Computed values

M06-2X gives Mg3HgSTe3 in Amm2, #38 a calculated Eg of 3.7 eV.